Simulation summary

crystal; space group; system; method; remark; theoretical Eg [eV]; lab value
Ba4O5Pb; I4/m; -; HSE; -; 3.07; -
Hg4PbTe5; R-3m; -; HSE; -; 0.00; -
Fe2NiPd; P4/mmm; -; LDA; -; 0.00; -
C13H12Cl2N2OZn; P-1; 2 GPa; revPBE0; -; 3.73; -
CeAu2P2; I4/mmm; -; GGA-PBEsol; -; 0.00; -
Co2Mn2Ni3Pt; C2/m; -; GGA-PBEsol; not the ground state; 0.00; -
Co2MoSi3Ti3; Amm2; biaxially strained by -2% in the (001) plane; HSE; -; 0.00; -
Mg2SnY3; P-3m1; biaxially strained by -2.4% in the (0001) plane; GGA-PBEsol; -; 0.00; -
InO3Sc; Pmn21; -; TASK; -; 3.86; -
As2CdSi; Fdd2; -; LDA; -; 0.44; As2CdSi (chalcopyrite, I-42d): band gap 1.55 eV (298 K, direct)
HfMoCo2Si4; Pmmm; -; r²SCAN; -; 0.00; -
Mg3Pb4S3Se4; R3m; -; HSE; -; 0.72; -
Al2Au5Ca2; P4/mmm; -; PBEsol+SOC; -; 0.00; -
CO2; R-3c; 1 GPa; PBEsol+D4; -; 6.62; -
Lu2Mo2C3; C2/m; -; SCAN; -; 0.00; -
scheelite O4SrW; -; ε_[110] = -3%, uniaxial; r²SCAN; -; 4.81; -